Computed values

When CuCo₆ (space group C2/m) is calculated with HSE06 hybrid DFT, the magnetic moment is 1.63 μB/atom.
When the (101̄0) face of RhCrAs (space group P6̄2m) (film thickness 16.6 Å) is calculated with AM05 (remark: not the ground state), the magnetic moment is 1.19 μB/atom.
We ran r2SCAN meta-GGA on NdTlSe2 (space group R-3m) (remark: not the ground state) and found that its magnetic moment is 0.75 μB/atom.
We ran DFT (PBEsol) on the (1 0 0) face of NpAsTe (space group P4/nmm) (film thickness 10.1 Å) and found that its magnetic moment is 1.20 μB/atom.
We ran HSE06 hybrid DFT on the (1 0 0) face of Cu₂PuSi₂ (space group I4/mmm) (film thickness 5.9 Å) (remark: not the ground state) and found that its magnetic moment is 1.10 μB/atom.
When the (110) surface of CoNi4 (space group I4/m) (7.8 Å film) is calculated with HSE06 hybrid DFT, the magnetic moment is 1.12 μB/atom.
We ran DFT (PBEsol) on Au₁₆Pt₃PdU₄ (space group P4̄3m) and found that its magnetic moment is 0.36 μB/atom.
When the (110) surface of IrCoGe2 (space group Fm-3m) (8.5 Å film) is calculated with DFT (PBEsol), the magnetic moment is 0.00 μB/atom.